At the r2SCAN+rVV10 level, tetragonal C24H20O4PRe (space group #82) shows a C11 of 26.4 GPa, a C12 of 5.0 GPa, a C13 of 13.4 GPa, a C33 of 13.4 GPa, a C44 of 7.6 GPa and a C66 of 2.9 GPa. At the r²SCAN level, tetragonal Y2Au4ZnGa3 (space group #115) shows a bare Drude plasma energy of 5.24 eV, a minimum unscreened plasma energy over polarizations of 4.26 eV, an energy of the lowest plasmon mode of 11.77 eV, a localised surface plasmon Q factor (−ε1/ε2) for 633 nm light of 0.83, a total solar absorptance of an opaque surface of 35 % and a VLT (10 nm film) of 39 %. At the r²SCAN level, orthorhombic SrIr2Ga5 (space group #71) shows a volume-normalised absorption cross-section of a small spherical particle in water over 400–700 nm of 20 μm²/μm³ and a volume-normalised absorption cross-section of a small spherical particle in water over 700–1350 nm of 6.1 μm²/μm³. At the r²SCAN level, K3TmV2O8 (space group P-3m1) shows a bulk modulus K of 52 GPa. According to r²SCAN, orthorhombic GdPtSn (space group #62) has a computed band gap in the presence of spin-orbit coupling of 0.00 eV. At the r²SCAN level, monoclinic Rh2IrSn4 (space group #12) shows a color coordinate L* of 75, a colour parameter a* of 2, a b* (CIELAB color) of 4 and a CIELAB chroma C* of 5. At the r2SCAN shifted to the HSE06 gap level, Na2Ba3(CN2)4 (space group P21/c) shows a refractive index extrapolated to infinite wavelength of 1.89, an ε∞ of 3.56, a refractive index at a wavelength of 589 nm of 1.93, a long-wavelength refractive-index anisotropy of 0.194, a Δn at 589 nm of 0.210 and a V-number of 31. At the r²SCAN level, hexagonal Sr3AgAl3Ge2 (space group #189) shows a ⟨q_Bader⟩(Sr) of 1.30 e, a ⟨q_Bader⟩(Ag) of -1.40 e, a ⟨q_Bader⟩(Al) of 0.31 e and a ⟨q_Bader⟩(Ge) of -1.73 e.